We ran v2-sregTM on the point defect Sb_Se (site 2 of 3) in monoclinic PdNb2Se6 in C2/m (1 out of 30) and found that its mean density of states in a window of roughly ±0.4 eV centred on EF is 0.266 states/eV per atom.